Computed values

formula & case & method & remark & highest harmonic vibrational frequency of H [cm^-1] & H Bader charge [e] \\
\hline
interstitial hydrogen in amorphous InGaZnO4 & H attached to In (1.82 Å) and a second In (1.96 Å), 2.52 Å from the closest O, charge state q = -1 & r2SCAN meta-GGA & a learned potential made the glass; this method's wavenumbers just missed their lab check & 1578 & -0.44 \\